Computed values

formula & space group & method & bare intraband plasma frequency ħω_p [eV] & minimum unscreened ħω_p over polarizations [eV] & lowest-energy plasmon [eV] & solar absorptance at zero transmittance [%] & visible light transmission (VLT) through a 10 nm film [%] & spectral width of the hyperbolic regime [eV] \\
\hline
strontium copper germanide (SrCuGe) & #44 & r2SCAN & 2.99 & 2.57 & 12.93 & 54 & 25 & 0.00 \\
Y3Ni2RhIn3 & P-62m & r2SCAN & 3.70 & 3.44 & 13.03 & 43 & 26 & 0.00 \\